Task: estimate the CCSD(T)//ωB97X-D3(BJ) result for gaseous IrF (name: iridium monofluoride) (remark: not checked against measurements; includes a large, rough spin-orbit shift).
Answer: ionisation energy (vertical) 9.40 eV, first adiabatic ionization energy 9.38 eV, EA (vertical) 1.75 eV, electron affinity (adiabatic) 1.91 eV and vertical electron detachment energy of the anion 2.14 eV

Task: estimate the ωB97M-V//ωB97X-D3(BJ) result for gaseous ZnMe(hmds) (name: (bis(trimethylsilyl)amido)(methyl)zinc) (remark: not checked against measurements).
Answer: ionisation energy (vertical) 8.40 eV and first adiabatic ionization energy 7.93 eV

Q: What does r2SCAN-D4//ωB97X-D3(BJ) give for gaseous SiF3(OMe) (name: trifluoro(methoxy)silane) (remark: not checked against measurements)?
A: The ionisation energy (vertical) is 11.75 eV and the first adiabatic ionization energy is 10.89 eV.

Q: What does PBE0-D3(BJ)//ωB97X-D3(BJ) give for gaseous AsH2(OH) (name: hydroxyarsine) (remark: not checked against measurements)?
A: The ionisation energy (vertical) is 10.40 eV and the first adiabatic ionization energy is 9.36 eV.

Task: estimate the PBE0-D3(BJ)//ωB97X-D3(BJ) result for gaseous Al(NCO)3 (name: tris(isocyanato)aluminium) (remark: not checked against measurements).
Answer: ionisation energy (vertical) 10.55 eV, first adiabatic ionization energy 10.57 eV, EA (vertical) 0.30 eV, electron affinity (adiabatic) 1.57 eV and vertical electron detachment energy of the anion 2.93 eV

Task: estimate the B2GP-PLYP-D3(BJ)//ωB97X-D3(BJ) result for gaseous MoOCl(NH2) (name: amidochlorooxomolybdenum) (remark: not checked against measurements; a ground state's spin is unsure; spin-contaminated).
Answer: ionisation energy (vertical) 8.52 eV

Task: estimate the PBE0-D3(BJ)//ωB97X-D3(BJ) result for gaseous Ga(NHMe)3 (name: tris(methylamido)gallium).
Answer: ionisation energy (vertical) 7.79 eV

Task: estimate the r2SCAN-D4//ωB97X-D3(BJ) result for gaseous Ir(C5Me5)(CO) (name: carbonyl(pentamethylcyclopentadienyl)iridium) (remark: not checked against measurements; a ground state's spin is unsure).
Answer: ionisation energy (vertical) 6.34 eV, first adiabatic ionization energy 6.21 eV, EA (vertical) 1.00 eV and electron affinity (adiabatic) 1.33 eV